Computed values

PBE run on YB6 (yttrium hexaboride) (Pm-3m, #221) finished: elastic shear modulus = 78 GPa, E = 203 GPa; vs experimental value: Young's modulus = 383 GPa
r2SCAN run on Ge2MoNb2 (P4/mbm, #127), no spin finished: elastic shear modulus = 104 GPa, E = 266 GPa
r2SCAN run on CaPt5Zn2 (I4/mmm, #139) finished: elastic shear modulus = 57 GPa, E = 153 GPa
r2SCAN+rVV10 run on BaBe2N2 (P4/mbm, #127) finished: elastic shear modulus = 69 GPa, E = 171 GPa
r2SCAN run on B2MoZr (Pmc2_1, #26) finished: elastic shear modulus = 175 GPa, E = 421 GPa
PBE run on Li2CuO2 (dilithium cuprate) (Immm, #71) finished: elastic shear modulus = 44 GPa, E = 114 GPa
r2SCAN run on GeInTeZr (P4/nmm, #129) finished: elastic shear modulus = 42 GPa, E = 103 GPa
r2SCAN run on cubic BAs (F-43m) finished: elastic shear modulus = 137 GPa, E = 310 GPa; vs experimental value: shear modulus = 128 GPa (zincblende, single crystal, averaged), Young's modulus = 388 GPa (cubic, single crystal)